compound  case  functional  remark  result
amorphous gallium zinc oxide with an atomic Ga:Zn ratio of 1:2  Zn atom (bonded to 4 O; to 5 O without the defect; 3.98 Å from the defect) at an O vacancy holding two H (charge 0; as two H on metals; the missing O was bonded to 1 Ga and 3 Zn; nearest metals Zn at 2.0 Å, Ga at 2.2 Å, Zn at 2.3 Å, Zn at 2.3 Å and Ga at 3.3 Å)  HSE06 on r²SCAN geometries  such values missed their lab check; a learned potential made the glass  ⁶⁷Zn quadrupole coupling constant (C_Q) 18.9 MHz
reduced-density amorphous InGaZnO4 (ρ = 4.75 g cm⁻³)  Zn atom (bonded to 4 O; 2.04 Å from the defect) at an O vacancy with one H 4.1 Å away (charge +1; as H on metal; the missing O was bonded to 2 Ga and 1 Zn; the metals nearest to the vacant site are Zn at 2.0 Å, Ga at 2.5 Å, Ga at 3.3 Å, In at 3.6 Å and In at 3.7 Å)  LAK on r²SCAN geometries  such values missed their lab check; a learned potential made the glass; includes a lasting rearrangement of the glass  ⁶⁷Zn quadrupole coupling constant (C_Q) -32.2 MHz
amorphous gallium zinc oxide with an atomic Ga:Zn ratio of 2:1  Zn atom (bonded to 4 O; 2.44 Å from the defect) at interstitial H (charge +1; as a hydroxyl; nearest metals Zn at 2.4 Å, Zn at 2.5 Å, Ga at 2.6 Å, Zn at 2.7 Å and Ga at 3.0 Å)  LAK on r²SCAN geometries  such values missed their lab check; a learned potential made the glass; includes a lasting rearrangement of the glass  ⁶⁷Zn quadrupole coupling constant (C_Q) 23.5 MHz
amorphous gallium zinc oxide with an atomic Ga:Zn ratio of 1:5  Zn atom (bonded to 4 O; 3.52 Å from the defect) at an O vacancy with one H 2.3 Å away (charge -1; as H on metal; the missing O was bonded to 2 Ga and 1 Zn; the metals nearest to the vacant site are Ga at 1.6 Å, Ga at 1.8 Å, Zn at 2.5 Å, Zn at 2.9 Å and Zn at 3.3 Å)  HSE06 on r²SCAN geometries  such values missed their lab check; a learned potential made the glass; metals trap two of the electrons, and in HSE06 such forms are almost never as stable as charge +1  ⁶⁷Zn quadrupole coupling constant (C_Q) 11.7 MHz
amorphous indium zinc oxide with an atomic In:Zn ratio of 1:5  Zn atom (bonded to 4 O; 1.85 Å from the defect) at an O vacancy (charge +2; the missing O was bonded to 4 Zn; nearest metals Zn at 1.9 Å, Zn at 1.9 Å, Zn at 2.1 Å, Zn at 2.3 Å and Zn at 3.4 Å)  HSE06 on r²SCAN geometries  such values missed their lab check; a learned potential made the glass; includes a lasting rearrangement of the glass  ⁶⁷Zn quadrupole coupling constant (C_Q) 16.8 MHz
amorphous In-Zn oxide (In:Zn = 1:3)  Zn atom (with a share of the trapped electrons; neighbours O at 1.94, 2.02 and 2.04 Å; nearest metal Zn at 2.69 Å; 1.44 Å from the defect) at an O vacancy with one H 3.0 Å away (charge -1; as H on metal; the missing O was bonded to 1 In and 3 Zn; the metals nearest to the vacant site are Zn at 1.4 Å, Zn at 1.5 Å, In at 2.1 Å, Zn at 2.5 Å and Zn at 3.2 Å)  r2SCAN  such values missed their lab check; a learned potential made the glass; it may ionize in a larger cell; metals trap two of the electrons, and in HSE06 such forms are almost never as stable as charge +1  ⁶⁷Zn quadrupole coupling constant (C_Q) -11.6 MHz; η (EFG) 0.21
amorphous InGaZnO_x (In/Ga/Zn molar ratio 2/1/3)  Zn atom (bonded to 4 O at 1.93 to 1.97 Å), pristine, quenched model 5  LAK on r²SCAN geometries  such values missed their lab check; a learned potential made the glass; the sign means little, as η is near 1  ⁶⁷Zn quadrupole coupling constant (C_Q) 12.6 MHz
amorphous In-Ga-Zn oxide (In:Ga:Zn = 5:1:3)  Zn atom (with a share of the trapped electrons; neighbours O at 2.00, 2.02 and 2.03 Å; nearest metal Ga at 2.46 Å; 1.57 Å from the defect) at an O vacancy (charge 0; the missing O was bonded to 1 In, 1 Ga and 1 Zn; nearest metals Ga at 1.4 Å, Zn at 1.6 Å, In at 2.1 Å, Zn at 3.3 Å and Zn at 3.4 Å)  r2SCAN  such values missed their lab check; a learned potential made the glass  ⁶⁷Zn quadrupole coupling constant (C_Q) 11.7 MHz; η (EFG) 0.59